Compound	Symmetry	Method	Permittivity at 633 nm (ε1)	Permittivity at 633 nm (ε2)
cubic LiBa$_{2}$OsO$_{6}$	#225	r2SCAN	8.1	0.61
monoclinic La$_{3}$Ag$_{8}$Al$_{3}$	#12	r2SCAN	-6.7	18
tetragonal MgTiPd	#129	r2SCAN	-3.7	25
ZrRh	Cmcm	r2SCAN	1.2	23
monoclinic Rh$_{4}$SiSb$_{3}$	#6	r2SCAN	11	21
HfZn2In	P4/mmm	r2SCAN	11	22
rhombohedral La$_{3}$ScIr$_{8}$	#160	r2SCAN	-14	34
monoclinic Y$_{3}$Cu$_{2}$Ag$_{4}$	#12	r2SCAN	-12	10
Ca4Ni3Zn	Pmm2	r2SCAN	-3.2	14
MoAl	P4/nmm	r2SCAN	17	14
orthorhombic RhPdGe$_{2}$	#31	r2SCAN	11	21
LaPd2Ag	Pmmn	r2SCAN	1.1	13